Q: What does B2GP-PLYP-D3(BJ)//ωB97X-D3(BJ) give for gaseous ScCp2Br (name: bromobis(cyclopentadienyl)scandium) (remark: not checked against measurements)?
A: The vertical ionisation energy (VIE) is 8.09 eV, the IE_ad is 8.03 eV, the EA_v is 0.41 eV, the electron affinity (adiabatic) is 0.63 eV and the vertical detachment energy of the anion is 0.67 eV.

Task: estimate the B2GP-PLYP-D3(BJ)//ωB97X-D3(BJ) result for gaseous Mn(SiH3)(CO)4 (name: tetracarbonyl(silyl)manganese) (remark: not checked against measurements).
Answer: vertical ionisation energy (VIE) 9.38 eV, first adiabatic ionization energy (cation relaxes to a rearranged structure) 8.25 eV, electron affinity (adiabatic) 3.39 eV and vertical detachment energy of the anion 3.66 eV

Task: estimate the CCSD(T)//ωB97X-D3(BJ) result for gaseous LaCl3(NCMe) (name: (acetonitrile)trichlorolanthanum) (remark: not checked against measurements).
Answer: vertical ionisation energy (VIE) 10.57 eV, IE_ad 9.48 eV and EA_v 0.37 eV

Q: What does CCSD(T)//ωB97X-D3(BJ) give for gaseous Pt(CO)3(PH3) (name: tricarbonyl(phosphine)platinum) (remark: not checked against measurements)?
A: The vertical ionisation energy (VIE) is 8.45 eV, the IE_ad is 7.73 eV, the adiabatic EA with the anion optimized to a complex of weakly interacting fragments is 0.75 eV and the VDE (fragmented anion, loosely held together) is 1.36 eV.

Task: estimate the PBE0-D3(BJ)//ωB97X-D3(BJ) result for gaseous TeH(NEt2) (name: (diethylamido)hydridotellurium) (remark: not checked against measurements).
Answer: vertical ionisation energy (VIE) 8.08 eV, adiabatic EA with the anion optimized to a complex of weakly interacting fragments 0.83 eV and VDE (fragmented anion, loosely held together) 2.35 eV